[PBEsol+D3(BJ)] AuAg (P-6m2), (11-20) slab, 4.4 Å film: electronic density of states near the Fermi level (within about 0.2 eV) = 0.283 states/eV per atom
[DFT-PBEsol] IrPd (P4/mmm), (110) slab, 9.7 Å film: electronic density of states near the Fermi level (within about 0.2 eV) = 1.534 states/eV per atom
[DFT-r2SCAN] AgAl (P-3m1), (10-10) surface, 5.1 Å film (remark: doubtful): electronic density of states near the Fermi level (within about 0.2 eV) = 0.378 states/eV per atom
[DFT (LDA)] L10 PdAu, (110) slab, 10.0 Å film (remark: doubtful): electronic density of states near the Fermi level (within about 0.2 eV) = 0.829 states/eV per atom